{"formula": "Zn₈In₂O₁₁", "sg": "Immm", "xc": "r²SCAN", "bulk modulus B [GPa]": 148}
{"formula": "diindium pentatelluride", "sg": "I4/m", "xc": "r2SCAN+rVV10", "bulk modulus B [GPa]": 22}
{"formula": "Zn₄In₃Al₃Sb₂N₁₂", "sg": "P1", "xc": "r2SCAN+rVV10", "bulk modulus B [GPa]": 163}
{"formula": "Ti₁₅Ga₅Sn₄", "sg": "I4/mcm", "xc": "r²SCAN", "bulk modulus B [GPa]": 116}
{"formula": "BaCd₄Al₁₂Se₉S₁₂", "sg": "Fmm2", "xc": "r2SCAN+rVV10", "bulk modulus B [GPa]": 34}
{"formula": "SnHPO3", "sg": "C2/m", "xc": "r²SCAN", "bulk modulus B [GPa]": 13}
{"formula": "Er₈Os₅Cu₃", "sg": "P4/mmm", "xc": "r²SCAN", "bulk modulus B [GPa]": 116}
{"formula": "Ti19Ge4N16", "sg": "R-3m", "xc": "r²SCAN", "bulk modulus B [GPa]": 238}